Calculated properties

Formula  Space group  Case  Functional  Result
SnMgSc  P63/mmc, No. 194  119Sn Mössbauer effect  DFT (r2SCAN)  isomer shift against CaSnO3 or SnO2 (Sn) 1.72 mm/s; quadrupole splitting (Sn) -0.24 mm/s; field gradient Vzz (Sn) 2.85 ×10²¹ V/m²; field gradient's asymmetry (Sn) 0.00
K2La2SnS6  C2/m  119Sn Mössbauer spectrum  r2SCAN+rVV10  isomer shift against CaSnO3 or SnO2 (Sn) 1.08 mm/s; quadrupole splitting (Sn) 0.44 mm/s; field gradient Vzz (Sn) -5.23 ×10²¹ V/m²; field gradient's asymmetry (Sn) 0.21
SnAg2Y3  Cmmm, No. 65  119Sn Mössbauer effect  DFT (r2SCAN)  isomer shift against CaSnO3 or SnO2 (Sn) 1.90 mm/s; quadrupole splitting (Sn) 0.33 mm/s; field gradient Vzz (Sn) -3.91 ×10²¹ V/m²; field gradient's asymmetry (Sn) 0.30
SnPd6La  P4/mmm, No. 123  119Sn Mössbauer effect  DFT (r2SCAN)  isomer shift against CaSnO3 or SnO2 (Sn) 1.73 mm/s; quadrupole splitting (Sn) 0.39 mm/s; field gradient Vzz (Sn) -4.73 ×10²¹ V/m²; field gradient's asymmetry (Sn) 0.00
Sn2Ga2Ag3  P-1, No. 2  119Sn Mössbauer effect  DFT (r2SCAN)  isomer shift against CaSnO3 or SnO2 (Sn) 2.61 mm/s; quadrupole splitting (Sn) 0.71 mm/s; field gradient Vzz (Sn) -8.14 ×10²¹ V/m²; field gradient's asymmetry (Sn) 0.54
Bi5SnLa2  Cmmm, No. 65  119Sn Mössbauer effect  r2SCAN+rVV10  isomer shift against CaSnO3 or SnO2 (Sn) 2.67 mm/s; quadrupole splitting (Sn) -1.41 mm/s; field gradient Vzz (Sn) 17.0 ×10²¹ V/m²; field gradient's asymmetry (Sn) 0.02
SnCe2At2  R-3m, No. 166  119Sn Mössbauer effect  r2SCAN+rVV10  isomer shift against CaSnO3 or SnO2 (Sn) 1.94 mm/s; quadrupole splitting (Sn) 0.02 mm/s; field gradient Vzz (Sn) -0.25 ×10²¹ V/m²; field gradient's asymmetry (Sn) 0.71
SnTiZr  I4/mmm, No. 139  119Sn Mössbauer effect  DFT (r2SCAN)  isomer shift against CaSnO3 or SnO2 (Sn) 1.67 mm/s; quadrupole splitting (Sn) 0.12 mm/s; field gradient Vzz (Sn) -1.40 ×10²¹ V/m²; field gradient's asymmetry (Sn) 0.00
SnZn5Au6  P2/m, No. 10  119Sn Mössbauer effect  DFT (r2SCAN)  isomer shift against CaSnO3 or SnO2 (Sn) 2.09 mm/s; quadrupole splitting (Sn) 0.58 mm/s; field gradient Vzz (Sn) -6.80 ×10²¹ V/m²; field gradient's asymmetry (Sn) 0.40
SnK4SiS6  P1, No. 1  119Sn Mössbauer effect  r2SCAN+rVV10  isomer shift against CaSnO3 or SnO2 (Sn) 1.27 mm/s; quadrupole splitting (Sn) 1.31 mm/s; field gradient Vzz (Sn) -13.9 ×10²¹ V/m²; field gradient's asymmetry (Sn) 0.93
Bi2SnPt2  P21/m, No. 11  119Sn Mössbauer effect  r2SCAN+rVV10  isomer shift against CaSnO3 or SnO2 (Sn) 1.99 mm/s; quadrupole splitting (Sn) -1.24 mm/s; field gradient Vzz (Sn) 14.8 ×10²¹ V/m²; field gradient's asymmetry (Sn) 0.16
UCu5Sn  P63/mmc  119Sn Mössbauer spectrum  DFT (r2SCAN)  isomer shift against CaSnO3 or SnO2 (Sn) 1.51 mm/s; quadrupole splitting (Sn) 0.80 mm/s; field gradient Vzz (Sn) -9.68 ×10²¹ V/m²
Li2CdSn  F-43m  119Sn Mössbauer spectrum  DFT (r2SCAN)  isomer shift against CaSnO3 or SnO2 (Sn) 1.80 mm/s; quadrupole splitting (Sn) 0.00 mm/s
SnGa3  Cmcm, No. 63  119Sn Mössbauer effect  DFT (r2SCAN)  isomer shift against CaSnO3 or SnO2 (Sn) 2.71 mm/s; quadrupole splitting (Sn) -0.16 mm/s; field gradient Vzz (Sn) 1.87 ×10²¹ V/m²; field gradient's asymmetry (Sn) 0.39
YCu9Sn2  P4/mbm  119Sn Mössbauer spectrum  DFT (r2SCAN)  isomer shift against CaSnO3 or SnO2 (Sn) 1.51 mm/s; quadrupole splitting (Sn) 0.66 mm/s; field gradient Vzz (Sn) -7.72 ×10²¹ V/m²; field gradient's asymmetry (Sn) 0.44
Li6HgSn  R-3m  119Sn Mössbauer spectrum  DFT (r2SCAN)  isomer shift against CaSnO3 or SnO2 (Sn) 1.85 mm/s; quadrupole splitting (Sn) -0.49 mm/s; field gradient Vzz (Sn) 5.94 ×10²¹ V/m²; field gradient's asymmetry (Sn) 0.00
SnScNaBr6  P-31c, No. 163  119Sn Mössbauer effect  r2SCAN+rVV10  isomer shift against CaSnO3 or SnO2 (Sn) 4.21 mm/s; quadrupole splitting (Sn) -0.03 mm/s; field gradient Vzz (Sn) 0.33 ×10²¹ V/m²; field gradient's asymmetry (Sn) 0.00
PtAgSn2  P-3m1  119Sn Mössbauer spectrum  DFT (r2SCAN)  isomer shift against CaSnO3 or SnO2 (Sn) 2.03 mm/s; quadrupole splitting (Sn) -0.42 mm/s; field gradient Vzz (Sn) 5.01 ×10²¹ V/m²; field gradient's asymmetry (Sn) 0.00
Sn2CuLa6  P-62m, No. 189  119Sn Mössbauer effect  DFT (r2SCAN)  isomer shift against CaSnO3 or SnO2 (Sn) 1.84 mm/s; quadrupole splitting (Sn) 0.19 mm/s; field gradient Vzz (Sn) -2.32 ×10²¹ V/m²; field gradient's asymmetry (Sn) 0.01
Sn2CoMg8  C2/m, No. 12  119Sn Mössbauer effect  DFT (r2SCAN)  isomer shift against CaSnO3 or SnO2 (Sn) 2.00 mm/s; quadrupole splitting (Sn) 0.20 mm/s; field gradient Vzz (Sn) -2.38 ×10²¹ V/m²; field gradient's asymmetry (Sn) 0.34
SnNS  P21/c  119Sn Mössbauer spectrum  r2SCAN+rVV10  isomer shift against CaSnO3 or SnO2 (Sn) 3.47 mm/s; quadrupole splitting (Sn) 1.59 mm/s; field gradient Vzz (Sn) -19.1 ×10²¹ V/m²; field gradient's asymmetry (Sn) 0.01
SnTe3O8  Ia-3, No. 206  119Sn Mössbauer effect  DFT (r2SCAN)  isomer shift against CaSnO3 or SnO2 (Sn) -0.05 mm/s; quadrupole splitting (Sn) 0.02 mm/s; field gradient Vzz (Sn) -0.194 ×10²¹ V/m²; field gradient's asymmetry (Sn) 0.00
SnGaLa  P3m1, No. 156  119Sn Mössbauer effect  DFT (r2SCAN)  isomer shift against CaSnO3 or SnO2 (Sn) 1.84 mm/s; quadrupole splitting (Sn) 0.53 mm/s; field gradient Vzz (Sn) -6.38 ×10²¹ V/m²; field gradient's asymmetry (Sn) 0.00
Sc8Ag2Sn  C2/m  119Sn Mössbauer spectrum  DFT (r2SCAN)  isomer shift against CaSnO3 or SnO2 (Sn) 1.66 mm/s; quadrupole splitting (Sn) -0.59 mm/s; field gradient Vzz (Sn) 6.28 ×10²¹ V/m²; field gradient's asymmetry (Sn) 0.91